Simulation summary

With LDA, we obtain for a two-dimensional structure of BiScSSeTe (remark: doubtful) an E_vac − E_CBM of 5.2 eV.
With r2SCAN, we obtain for the (11-20) surface of ordered Si0.5Ge0.25Sn0.25 [R3m, rhombohedral] (H-terminated 8.2 Å slab) an E_vac − E_CBM of 3.4 eV.